First-principles data

Within GFN1-xTB (tight binding), MoRu8 (I4/mmm, No. 139) is found to have an isotropic shear modulus μ (Hill approximation) of 120.6 GPa, a polycrystalline Young's modulus (Hill) of 297.4 GPa, an elastic stiffness coefficient c11 of 378.9 GPa, an elastic stiffness coefficient c12 of 53.71 GPa, an elastic stiffness coefficient c13 of 126.9 GPa and an elastic stiffness coefficient c33 of 299.6 GPa. Within r²SCAN, Na2MgHgF6 (R3, No. 146) (R3 ordering, 50% unlike pairs) is found to have a relative energy vs. the R3 ordering with 100% heteroatomic pairs of -0.674 meV/atom. Within GLLB-SC, CaCdPH (P6_3mc, No. 186) is found to have a harmonic average of the effective mass of holes over crystal directions of 0.652 mₑ. MgCu2GeTe4 (Fmm2, No. 42) was studied in PET-OMat-S (machine-learned potential), where its cell volume per atom equals 29 Å^3/atom. Tl2TeS4 (C2/m, No. 12) was studied in HSE06+D3, where its cell volume per atom equals 28 Å^3/atom. Within PBEsol, Hf5Zn2Al (I4/mmm, No. 139) is found to have a cell volume per atom of 19 Å^3/atom. Within vdW-DF2, AgAu2CuIn2 (P3m1, No. 156) (remark: doubtful: it includes the strain energy of another functional's geometry) is found to have a heat of formation of 0.3 eV per atom. Nb4Al3 (P6/mmm, No. 191) was studied in HSE12, where its density of states within about 0.2 eV of the Fermi energy equals 0.437 states/eV per atom.